Simulation summary

With HSE06, we obtain for a neutral selenium vacancy defect (site 1 of 3) in a sheet of TiHf3S5Se3 (periodic cell with 36 atoms) (remark: doubtful) a CBM depth below vacuum of 4.9 eV.

Calculations on a neutral selenium vacancy defect (next to 3 Ca, 2 Mn and 1 Sn) in SnMnCa2Se4 [P2/m] (periodic cell with 32 atoms) with HSE06 yield an avg. 1NN radial relaxation around the defect (+ outward, − inward) of -0.012 Å and a greatest distance moved by any host atom of 0.605 Å.